DFT results

With r2SCAN+rVV10 on rescaled rev-vdW-DF2 geometries, we obtain for substitutional O at a site 1.8 Å below the Cu(100) surface (O relaxes off the site) (remark: the same calculation in rev-vdW-DF2 missed its lab check on pure metals; metastable, as the impurity lies over 1 eV lower away from the site) a substitution energy of O for Cu (O referenced to gas-phase H₂O minus H₂, Cu to solid Cu) of 2.62 eV and a segregation energy relative to the equivalent site 5.4 Å below the surface (negative if this site is favored) of -0.05 eV.
With BEEF-vdW on rescaled rev-vdW-DF2 geometries, we obtain for substitutional Zn at a site 5.2 Å below the Rh(110) surface (remark: the same calculation in rev-vdW-DF2 missed its lab check on pure metals) a substitution energy of Zn for Rh relative to bulk Zn and bulk Rh of -0.57 eV.
With BEEF-vdW on rescaled rev-vdW-DF2 geometries, we obtain for substitutional Pt at a top-layer Al site of the Al/Ir-terminated IrAl(110) surface (remark: the same calculation in rev-vdW-DF2 missed its lab check on pure metals) a substitution energy of Pt for Al relative to bulk Pt and bulk Al of 2.07 eV and a segregation energy relative to the equivalent site 4.4 Å below the surface (negative if this site is favored) of -1.32 eV.
With DFT (r2SCAN), we obtain for La on Ta's site in amorphous Ta2N (mean over sites) (remark: not checked against measurements; a learned potential made the glass) an E_sub with μ_La and μ_Ta set to the bulk elements of 1.59 eV.
Calculations on the Cl_Si defect in the first atomic layer of Si-terminated t-WSi₂(112) (Cl relaxes off the site) with RPBE on rescaled rev-vdW-DF2 geometries (remark: the same calculation in rev-vdW-DF2 missed its lab check on pure metals; metastable, as the impurity lies lower away from the site) yield an incorporation energy of Cl in place of Si (Cl supplied by gaseous HCl minus ½ H₂, displaced atom going to crystalline Si) of -0.06 eV and a segregation energy relative to the equivalent site 4.4 Å below the surface (negative if this site is favored) of -4.61 eV.
With RPBE on rescaled rev-vdW-DF2 geometries, we obtain for Ga substituting for one Al atom at a depth of 4.2 Å in Al/Ni-terminated NiAl(110) (remark: the same calculation in rev-vdW-DF2 missed its lab check on pure metals) a substitutional incorporation energy (Ga source: gaseous GaH₃ minus 3/2 H₂, Al sink: crystalline Al) of -0.57 eV.
Calculations on substitutional C at a site 2.1 Å below the Ru(0001) surface (C relaxes off the site) with r2SCAN+rVV10 on rescaled rev-vdW-DF2 geometries (remark: the same calculation in rev-vdW-DF2 missed its lab check on pure metals) yield a substitution energy of C for Ru (C referenced to gas-phase CH₄ minus 2 H₂, Ru to solid Ru) of 4.30 eV and a segregation energy relative to the equivalent site 4.2 Å below the surface (negative if this site is favored) of -0.46 eV.
With RPBE on rescaled rev-vdW-DF2 geometries, we obtain for Cl in place of one Mo atom 2.1 Å below the Mo(110) surface (remark: the same calculation in rev-vdW-DF2 missed its lab check on pure metals) an incorporation energy of Cl in place of Mo (Cl supplied by gaseous HCl minus ½ H₂, displaced atom going to crystalline Mo) of 4.29 eV and a segregation energy relative to the equivalent site 4.4 Å below the surface (negative if this site is favored) of 0.05 eV.
Calculations on Ru in place of one Ir atom 1.8 Å below the Ir(100) surface with BEEF-vdW on rescaled rev-vdW-DF2 geometries (remark: the same calculation in rev-vdW-DF2 missed its lab check on pure metals; the real surface reconstructs, unlike this one) yield a substitution energy of Ru for Ir relative to bulk Ru and bulk Ir of -0.21 eV and a segregation energy relative to the equivalent site 3.8 Å below the surface (negative if this site is favored) of -0.11 eV.
Calculations on Ir in place of one Si atom 4.5 Å below the Si-terminated CoSi2(111) surface with r2SCAN+rVV10 on rescaled rev-vdW-DF2 geometries (remark: the same calculation in rev-vdW-DF2 missed its lab check on pure metals; the thin clean slab is slightly more stable with its upper planes slid) yield a substitution energy of Ir for Si relative to bulk Ir and bulk Si of 0.38 eV and a segregation energy relative to the equivalent site 6.1 Å below the surface (negative if this site is favored) of -0.03 eV.
Calculations on C in place of one Si atom in the top plane of the Si-terminated C49-TiSi2(021) surface (axes a < c < b) with r2SCAN+rVV10 on rescaled rev-vdW-DF2 geometries (remark: the same calculation in rev-vdW-DF2 missed its lab check on pure metals; the real surface would probably be partly covered by its own adatoms) yield a substitution energy of C for Si (C referenced to gas-phase CH₄ minus 2 H₂, Si to solid Si) of 2.20 eV and a segregation energy relative to the equivalent site 5.4 Å below the surface (negative if this site is favored) of -0.86 eV.
Calculations on Ti substituting for one Ni atom at a depth of 0.1 Å in Ni/Si-terminated NiSi(010) (axes b < a < c, Ti relaxes off the site) with RPBE on rescaled rev-vdW-DF2 geometries (remark: the same calculation in rev-vdW-DF2 missed its lab check on pure metals) yield a substitution energy ΔE_sub (Ti source: solid Ti, Ni sink: bulk ferromagnetic Ni) of 0.20 eV and a segregation energy relative to the equivalent site 5.0 Å below the surface (negative if this site is favored) of -1.10 eV.
Calculations on Sn substituting for one Ru atom at a depth of 2.2 Å in Ru/Si-terminated RuSi(110) (CsCl structure) with r2SCAN+rVV10 on rescaled rev-vdW-DF2 geometries (remark: the same calculation in rev-vdW-DF2 missed its lab check on pure metals; metastable, as a structure with a displaced host atom lies over 1 eV lower) yield a substitutional defect formation energy with chemical potentials from solid α-Sn and solid Ru of 4.25 eV and a segregation energy relative to the equivalent site 4.2 Å below the surface (negative if this site is favored) of -1.16 eV.
With RPBE on rescaled rev-vdW-DF2 geometries, we obtain for substitutional In on the Rh site 0.8 Å below the Si-terminated (011) surface of MnP-type RhSi (axes b < a < c, In relaxes off the site) (remark: the same calculation in rev-vdW-DF2 missed its lab check on pure metals) a substitutional incorporation energy (In source: gaseous InH₃ minus 3/2 H₂, Rh sink: crystalline Rh) of -0.10 eV.
Calculations on substitutional O at a lattice site 2.0 Å below the ferromagnetic Ni(111) surface (O relaxes off the site) with rev-vdW-DF2 (remark: this method missed its lab check on pure metals; metastable, as the impurity lies over 1 eV lower away from the site) yield a substitution energy E_sub with μ_O = E(H₂O) − E(H₂) in the gas phase and μ_Ni from FM bulk Ni of 2.80 eV and a segregation energy relative to the equivalent site 4.0 Å below the surface (negative if this site is favored) of -0.21 eV.
With RPBE on rescaled rev-vdW-DF2 geometries, we obtain for substitutional Ti at a site 2.2 Å below the W(110) surface (remark: the same calculation in rev-vdW-DF2 missed its lab check on pure metals) a substitution energy of Ti for W relative to bulk Ti and bulk W of -0.76 eV and a segregation energy relative to the equivalent site 4.4 Å below the surface (negative if this site is favored) of 0.03 eV.
With rev-vdW-DF2, we obtain for the Pt_Ru defect 4.3 Å beneath the Al-terminated (100) surface of RuAl (remark: this method missed its lab check on pure metals) a substitution energy of Pt for Ru relative to bulk Pt and bulk Ru of -1.38 eV.
Calculations on Sn substituting for one Al atom at a depth of 2.7 Å in Al-terminated γ-TiAl(110) (indices of the four-atom cell) with rev-vdW-DF2 (remark: this method missed its lab check on pure metals) yield a substitutional defect formation energy with chemical potentials from solid α-Sn and solid Al of 0.26 eV and a segregation energy relative to the equivalent site 5.5 Å below the surface (negative if this site is favored) of 0.01 eV.
With rev-vdW-DF2, we obtain for one Mg atom filling a single Si vacancy in the top atomic layer of the Si-terminated (011) facet of PtSi (axes b < a < c) (remark: this method missed its lab check on pure metals) a substitution energy of Mg for Si relative to bulk Mg and bulk Si of -0.81 eV and a segregation energy relative to the equivalent site 5.1 Å below the surface (negative if this site is favored) of -0.35 eV.
Calculations on Br in place of one Zr atom 4.3 Å below the Si-terminated ZrSi2(021) surface (axes c < a < b, Br relaxes off the site) with BEEF-vdW on rescaled rev-vdW-DF2 geometries (remark: the same calculation in rev-vdW-DF2 missed its lab check on pure metals; metastable, as a structure with a displaced host atom lies lower) yield an incorporation energy of Br in place of Zr (Br supplied by gaseous HBr minus ½ H₂, displaced atom going to crystalline Zr) of 6.40 eV.
Calculations on substitutional Ru at a site 2.3 Å below the Pd(111) surface with r2SCAN+rVV10 on rescaled rev-vdW-DF2 geometries (remark: the same calculation in rev-vdW-DF2 missed its lab check on pure metals; magnetic, but relaxed without spin) yield a substitution energy of Ru for Pd relative to bulk Ru and bulk Pd of 0.50 eV and a segregation energy relative to the equivalent site 4.5 Å below the surface (negative if this site is favored) of -0.06 eV.
Calculations on a single Al_Si defect 0.4 Å beneath the Si-terminated NbSi₂(101̄2) surface with r2SCAN+rVV10 on rescaled rev-vdW-DF2 geometries (remark: the same calculation in rev-vdW-DF2 missed its lab check on pure metals) yield a substitution energy of Al for Si relative to bulk Al and bulk Si of 0.38 eV and a segregation energy relative to the equivalent site 4.1 Å below the surface (negative if this site is favored) of 0.05 eV.
Calculations on a single Nb_Si defect 4.4 Å beneath the Si-terminated t-MoSi₂(112) surface with RPBE on rescaled rev-vdW-DF2 geometries (remark: the same calculation in rev-vdW-DF2 missed its lab check on pure metals) yield a substitution energy of Nb for Si relative to bulk Nb and bulk Si of 1.54 eV.
With RPBE on rescaled rev-vdW-DF2 geometries, we obtain for P_Ti in Ti₅Si₃(0001) (Si/Ti-terminated, site depth 1.1 Å) (P relaxes off the site) (remark: the same calculation in rev-vdW-DF2 missed its lab check on pure metals; not fully relaxed) a substitutional incorporation energy (P source: gaseous PH₃ minus 3/2 H₂, Ti sink: crystalline Ti) of 1.82 eV and a segregation energy relative to the equivalent site 3.8 Å below the surface (negative if this site is favored) of -0.29 eV.